Simulation summary

Task: estimate the DFT (r2SCAN) result for Ti2Co4Ga3 (space group P-3m1).
Answer: bulk modulus 157 GPa

Q: What does DFT (r2SCAN) give for Zr12CuIn3 (space group P4/mmm) (remark: metallic, and in good metals electrons carry most of the heat)?
A: The bulk over shear modulus is 2.19, the longitudinal sound speed is 4.72 km/s, the transverse sound speed is 2.51 km/s, the mean sound speed is 2.81 km/s, the Debye temperature is 300 K and the minimum lattice thermal conductivity is 0.70 W/(m K).

Q: What does r²SCAN+U shifted to the HSE06 gap give for CoMn2V3(PO4)6 (space group P1)?
A: The calculated onset above band gap is 0.01 eV, the onset of direct absorption at 10 per μm is 3.04 eV, the direct absorption at 589 nm is 1.9 per μm and the efficiency of an ideal solar cell 0.5 μm thick by direct absorption is 28.3 %.

Task: estimate the DFT (r2SCAN) result for TiIr4Zn2In (space group P4/mmm) (remark: metallic, and in good metals electrons carry most of the heat).
Answer: bulk over shear modulus 2.34, longitudinal sound speed 4.88 km/s, transverse sound speed 2.55 km/s, mean sound speed 2.85 km/s, Debye temperature 347 K and minimum lattice thermal conductivity 0.93 W/(m K)

Q: What does DFT (r2SCAN) give for LaAu2Zn5 (space group Immm)?
A: The nearest neighbours (Au–Zn) is 2.54 Å and the nearest neighbours (La–Au) is 3.22 Å.

Q: What does r²SCAN+rVV10 give for BiGaCl4 (space group C2/c)?
A: The energy above hull is 170 meV/atom, the cohesive energy is 2.83 eV/atom, the density is 3.71 g/cm³ and the formation energy with spin-orbit coupling is -0.953 eV/atom.

Q: What does DFT (r2SCAN) give for LaPt2ZnGa (space group I-4m2)?
A: The width of hyperbolic range is 0.00 eV and the mean interband ε2 from 800 to 2500 nm is 37.

Q: What does r²SCAN + SOC give for Li3Ra2TaN4 (space group C2/c)?
A: The valence spin splitting is 0.00 meV, the valence spin splitting coefficient α is 0.00 eV Å, the conduction spin splitting is 0.00 meV and the conduction spin splitting coefficient α is 0.00 eV Å.

Task: estimate the r²SCAN+U result for NiP4O11 (nickel ultraphosphate) (space group P2_1/c).
Answer: formation energy -2.23 eV per atom

Task: estimate the DFT (r2SCAN) result for NbFeAl (space group Imma).
Answer: shear modulus 108 GPa, Young's modulus 265 GPa, Poisson ratio 0.23, density 6.69 g/cm³, hydrostatic bulk modulus 162 GPa and universal anisotropy index 0.09

Task: estimate the r²SCAN+U shifted to the HSE06 gap result for Al2CrF9 (space group P-3m1).
Answer: onset of direct absorption at 1 per μm 6.92 eV, calculated onset above band gap 1.16 eV, onset of direct absorption at 10 per μm 8.42 eV, direct absorption at 589 nm 0.00 per μm and efficiency of an ideal solar cell 0.5 μm thick by direct absorption 0.0 %

Q: What does r²SCAN+rVV10 give for C2H6N3O4PS (space group Cc)?
A: The electron density of states mass is 6.3 m_e, the effective density of conduction states at 300 K is 4e+20 per cm³, the distance to the next conduction band is 0.17 eV, the hole mass is 12 m_e, the hole density of states mass is 13 m_e and the effective density of valence states at 300 K is 1.2e+21 per cm³.

Q: What does r²SCAN+rVV10 give for Rb2CaPbBi2 (space group Ibam)?
A: The calculated band gap is 0.41 eV.

Q: What does r²SCAN+rVV10 give for Ga2GeBi (space group I-42d)?
A: The wavelength (dip in reflectance) is 520 nm and the reflectance (dip in reflectance) is 31 %.

Q: What does r²SCAN + SOC give for Rb2KBiBr6 (space group P2_1/c)?
A: The valence spin splitting is 0.00 meV, the valence spin splitting coefficient α is 0.00 eV Å, the conduction spin splitting is 0.00 meV and the conduction spin splitting coefficient α is 0.00 eV Å.

Q: What does DFT (r2SCAN) give for YScGa4 (space group F-43m)?
A: The field gradient Vzz (Y) is 0.00 ×10²¹ V/m², the field gradient Vzz (Sc) is 0.00 ×10²¹ V/m², the field gradient Vzz (Ga) is 4.73 ×10²¹ V/m², the field gradient's asymmetry (Ga) is 0.00, the quadrupole coupling size (Ga) is 19.6 MHz and the highest NQR line (Ga) is 9.79 MHz.

Q: What does r²SCAN shifted to the HSE06 gap give for LiAlMo2O8 (space group P-1)?
A: The refractive index at long wavelengths is 2.00, the electronic permittivity is 3.99, the refractive index at 589 nm is 2.05, the birefringence at long wavelengths is 0.077, the birefringence at 589 nm is 0.086 and the Abbe number is 28.

Q: What does DFT (r2SCAN) give for VMn2Fe (space group F-43m)?
A: The shear modulus is 36.5 GPa, the Young's modulus is 94.9 GPa, the Poisson ratio is 0.30, the density is 6.55 g/cm³, the hydrostatic bulk modulus is 78.8 GPa and the universal anisotropy index is 6.8.

Task: estimate the DFT (r2SCAN) result for LaMg9Ga3 (space group C2/m).
Answer: states at the Fermi level per eV per atom of its element (La 5d) 0.83, states at the Fermi level per eV per atom of its element (La 4f) 0.13, states at the Fermi level per eV per atom of its element (Ga 4s) 0.083 and states at the Fermi level per eV per atom of its element (Ga 4p) 0.33

Task: estimate the DFT (r2SCAN) result for LiPd7 (space group Fm-3m).
Answer: magnetisation 0.16 T and spin polarisation at Fermi level -21 %

Task: estimate the r²SCAN+rVV10 result for MgSn3Br8 (space group C222).
Answer: energy above hull 58 meV/atom, cohesive energy 3.00 eV/atom, density 4.23 g/cm³ and formation energy with spin-orbit coupling -0.983 eV/atom

Task: estimate the DFT (r2SCAN) result for AgScSnSe3 (space group Cmcm).
Answer: volume 25.1 Å³ per atom

Q: What does DFT (r2SCAN) give for CrRu5Si4 (space group P4/mmm)?
A: The calculated band gap is 0.00 eV.

Task: estimate the DFT (r2SCAN) result for SrCaCuO3 (space group Imm2).
Answer: volume 13.5 Å³ per atom

Q: What does DFT (r2SCAN) give for CaGaSn (space group P63/mmc)?
A: The states at the Fermi level per eV per atom of its element (Ca 3d) is 0.089, the states at the Fermi level per eV per atom of its element (Ga 4s) is 0.045, the states at the Fermi level per eV per atom of its element (Ga 4p) is 0.043, the states at the Fermi level per eV per atom of its element (Sn 5s) is 0.012 and the states at the Fermi level per eV per atom of its element (Sn 5p) is 0.072.

Q: What does DFT (r2SCAN) give for Sc2Zr5Al (space group Amm2)?
A: The plasma frequency is 2.02 eV, the rms Fermi velocity is 1.82 ×10⁵ m/s, the resistivity times mean free path is 24.1 ×10⁻¹⁶ Ω m², the lowest plasma frequency is 1.93 eV, the highest plasma frequency is 2.10 eV and the resistivity times mean free path along best axis is 23.0 ×10⁻¹⁶ Ω m².

Q: What does DFT (r2SCAN) give for Nb2V3Ni (space group P6_3/mmc)?
A: The reflectance (450 nm) is 57 %, the reflectance (550 nm) is 61 %, the reflectance (633 nm) is 60 % and the reflectance (650 nm) is 59 %.

Task: estimate the DFT (r2SCAN) result for ordered CaIrIn1.5Ga0.5 (space group Cm).
Answer: states at Fermi level with spin-orbit coupling 0.50 per eV per atom

Task: estimate the DFT (r2SCAN) result for HfTiAs (space group Pnma).
Answer: magnetic moment 0.00 μB per atom

Q: What does r²SCAN + SOC give for Rb3La2YSe6 (space group C2/m)?
A: The valence spin splitting is 0.00 meV, the valence spin splitting coefficient α is 0.00 eV Å, the conduction spin splitting is 0.00 meV and the conduction spin splitting coefficient α is 0.00 eV Å.

Task: estimate the r²SCAN+rVV10 result for La4Pd3Sb8 (space group P-4m2).
Answer: interband ε2 (3 eV) 11 and interband ε2 (5 eV) 7.9

Task: estimate the DFT (r2SCAN) result for Y2Rh3Si (space group R-3m).
Answer: interband ε2 (0.5 eV) 41, interband ε2 (0.75 eV) 42, interband ε2 (1 eV) 30, interband ε2 (1.25 eV) 33, interband ε2 (1.5 eV) 31 and interband ε2 (2 eV) 23